First-principles data

According to r²SCAN, an O vacancy with 2 N in place of 2 O beside it near the interface of amorphous La2O3 on amorphous SiO2 (0.5 Å into the amorphous La2O3 from interface 1) (remark: one site in one model; the same calculation in HSE06 missed its lab check) has a defect level (0/-1) above E$_V$ of a-La$_2$O$_3$ of 2.78 eV and a defect level (-1/-2) above E$_V$ of a-La$_2$O$_3$ of 3.08 eV.